Calculated properties

[r²SCAN] rhombohedral Hf2PSe2 (R-3m, #166), 2D form, 3-layer-thick film: average DOS within approximately ±0.2 eV of the Fermi level = 0.294 states/eV per atom
[LDA] monoclinic Co2SiGe (Cm, #8): average DOS within approximately ±0.4 eV of the Fermi level = 0.635 states/eV per atom
[PET-MAD-S 1.6 (machine-learned potential)] Mg4PtSn (R-3m): formation energy from the elements = -0.4 eV/atom
[HISS] orthorhombic MoNiO4(110) surface (Cmcm, #63), film thickness 9.4 Å: maximum local spin moment = 1.770 μB
[HSE06] monoclinic CuBa2AsO (P21/m, #11): calculated band gap = 1.3 eV
[HSE06] tetragonal Al4AgNi3(110) surface (P4/mmm, #123), film thickness 8.1 Å (remark: doubtful: it includes the strain energy of another functional's geometry): surface energy γ = 1.5 J m⁻²
[LDA] ZrRuSb (F-43m), (110) surface, 19.9 Å film (remark: doubtful: it includes the strain energy of another functional's geometry): surface energy γ = 1.7 J m⁻²
[rev-vdW-DF2] tetragonal BiZrY (P4/nmm, #129) (remark: doubtful: it includes the strain energy of another functional's geometry): formation energy from the elements = -0.6 eV/atom
[PBEsol] Ba2InTe4 (P21/m), (100) surface, 7.8 Å film: surface energy γ = 0.4 J m⁻²
[r²SCAN+D3(BJ)-ATM] tetragonal ZnAs2 (P43212, #96): formation energy from the elements = -0.2 eV/atom [lab value: ZnAs2 (P21/c): formation enthalpy -7.6 kcal/mol (298 K)]
[HSE06] monoclinic KAsF6(010) surface (C2/m, #12), film thickness 11.5 Å: ionization energy = 11.2 eV
[TM] orthorhombic Au3Pt(110) surface (Pmmm, #47), film thickness 7.0 Å (remark: doubtful: it includes the strain energy of another functional's geometry): surface energy γ = 1.4 J m⁻²